a-Al2O3 (7.2 OH/nm²), reaction O-[C3H9Si]* + Ru(EtCp)2 → O-Ru(EtCp)* + [C3H9Si]EtCp (Ru(EtCp)2 = bis(ethylcyclopentadienyl)ruthenium) at a full inhibitor layer of (dimethylamino)trimethylsilane (bound by SiMe3(NMe2) + H* → SiC3H9* + C2H7N; 2.7 per nm²), A = 1.11 nm², P = 10 Pa by transition-state theory on rev-vdW-DF2//r²SCAN+rVV10 (remark: not checked against measurements; a higher saddle may lie on the way; from a constrained structure, not a true saddle; one patch of a glass that a learned potential made; the slab has a lower form; with estimated vibrations) -> common logarithm of the net per-site reaction rate in s⁻¹ at 150 °C, competition from other reactions ignored -45.6, common logarithm of the net per-site reaction rate in s⁻¹ at 250 °C, competition from other reactions ignored -37.3, common logarithm of the net per-site reaction rate in s⁻¹ at 350 °C, competition from other reactions ignored -31.7
gaseous GeEt2Cl2, name: dichlorodiethylgermane by binary-encounter-Bethe (BEB) theory on Hartree-Fock orbitals with an ωB97M-V threshold (remark: not checked against measurements) -> total electron impact ionisation cross-section at 12 eV 0.256 Å², total electron impact ionisation cross-section at 15 eV 2.05 Å², total electron impact ionisation cross-section at 20 eV 6.68 Å², total electron impact ionisation cross-section at 30 eV 13.3 Å², total electron impact ionisation cross-section at 50 eV 18.8 Å², total electron impact ionisation cross-section at 70 eV 19.9 Å²
HfCl4 on clean InAs(110), molecular adsorbate, areal density 0.64 nm⁻² by r²SCAN+rVV10 -> shortest Cl-In bond length between adsorbate and surface 2.72 angstrom, shortest Hf-As bond length between adsorbate and surface 2.69 angstrom, largest adsorption-induced change in Hf-Cl bond length 0.193 angstrom
Ge(100)-(2×1), with one OH and one H on each dimer, and every OH on the same side of the row, band of the skeletal bend at Ge bonded to three Ge and O (mixed with the Hf-O stretch of OH bonded to Ge and Hf; antisymmetric Hf-Cl stretch of Cl bonded to Hf; one mode per cell) at the reacting site after the step O-H* + HfCl4 → O-HfCl3* + HCl, 1.3 nm² cell by r²SCAN+rVV10 (remark: the product may have lower forms) -> portion of the band attributable to the stated motion 33 %